Simulation summary

r²SCAN run on tetragonal Ni14TaMg [P4/mmm, tetragonal] finished: nearest-neighbour spacing d(Ni–Ni) = 2.45 Å, shortest Mg–Ni bond length = 2.51 Å, shortest Ta–Ni bond length = 2.51 Å
r²SCAN run on hexagonal Ni2ScSb [P6_3/mmc, hexagonal] finished: wavelength of the reflectance dip = 470 nm, reflectivity at the dip = 39 %
r2SCAN+rVV10 run on Ba2HfTiSe6 [R-3m] finished: Drude plasma frequency = 0.48 eV, r.m.s. Fermi speed = 2.59 ×10⁵ m/s, ρ0λ product = 595 ×10⁻¹⁶ Ω m², minimum plasma frequency = 0.47 eV, maximum plasma frequency = 0.49 eV, ρλ product along the best axis = 586 ×10⁻¹⁶ Ω m²
r²SCAN run on ZrPtSb [Pnma] finished: average Bader volume per Zr atom = 15.1 Å3, average Bader volume per Pt atom = 23.5 Å3, average Bader volume per Sb atom = 21.8 Å3
r²SCAN run on orthorhombic Ti2HfN [Cmmm, orthorhombic] finished: C11 = 309 GPa, C12 = 95.0 GPa, C13 = 75.7 GPa, C22 = 299 GPa, C23 = 54.4 GPa, C33 = 359 GPa
r²SCAN run on trigonal Ga2Cu2MgLa [P-3m1, trigonal] finished: Ga 4s electron count per atom (filled states) = 1.4, centre of gravity of the occupied Ga 4s states with respect to the Fermi energy = -6.37 eV, Ga 4p electron count per atom (filled states) = 2.8, centre of gravity of the occupied Ga 4p states with respect to the Fermi energy = -2.31 eV
r²SCAN run on cubic Mo4ZrSc [F-43m, cubic] finished: imaginary part of the dielectric constant due to interband transitions at 3 eV = 21, imaginary part of the dielectric constant due to interband transitions at 5 eV = 15
r2SCAN+rVV10 run on antifluorite sodium selenide finished: splitting of the top two valence bands = 0.00 eV
r²SCAN run on orthorhombic SnZr3C [Cmcm, orthorhombic] finished: calculated Eg (with SOC) = 0.00 eV
r2SCAN+U run on Na2CoO3 [C2/m] finished: volume = 10.1 Å3/atom
r²SCAN run on tetragonal Ir2BaBP [I4mm, tetragonal] finished: ratio of absorption cross-section to particle volume for a small sphere suspended in water at wavelengths of 400 to 700 nm = 15 μm²/μm³, ratio of absorption cross-section to particle volume for a small sphere suspended in water at wavelengths of 700 to 1350 nm = 5.9 μm²/μm³
r²SCAN run on orthorhombic PaCsTeO6 [Imma, orthorhombic] finished: ΔEf = -2.40 eV/atom